| Compound | System | Theory | Remark | QCC C_Q for In-115 [MHz] | EFG asymmetry parameter η |
|---|---|---|---|---|---|
| reduced-density amorphous InGaZnO4 (ρ = 5.53 g cm⁻³) | In atom (with a share of the trapped electrons; neighbours O at 2.07, 2.21, 2.29 and 2.32 Å; nearest metal Zn at 2.80 Å; 1.55 Å from the defect) at an O vacancy (charge 0; the missing O was bonded to 2 In and 2 Zn; nearest metals In at 1.6 Å, In at 1.9 Å, Zn at 2.4 Å, Zn at 3.1 Å and Ga at 3.6 Å) | HSE06 on r²SCAN geometries | such values missed their lab check, which had only other elements; a learned potential made the glass | -305 | 0.41 |